compound, case, theory, remark, upward displacement of the SiF₂(OH) after 10.3 fs [angstrom], upward displacement of the SiF₂(OH) after 19.3 fs [angstrom], upward displacement of the SiF₂(OH) after 31.3 fs [angstrom], upward displacement of the SiF₂(OH) after 44.8 fs [angstrom], upward displacement of the SiF₂(OH) after 62.8 fs [angstrom], upward displacement of the SiF₂(OH) after 91.3 fs [angstrom]
a-SiO₂ with free OH (reconstructed) + 5.5 HF nm⁻², "recoil ejection of SiF2(OH) from the surface, kick along the outward normal to the group SiF2(OH) as a whole, which has 1 Si-O bond to the surface and whose Si lies 1.40 Å below the highest atom, 1.45 nm² cell at 0 K, one trajectory after a recoil of 14.24 eV", r2SCAN molecular dynamics, a learned potential made the glass, 0.580, 1.03, 1.55, 2.03, 2.51, 3.02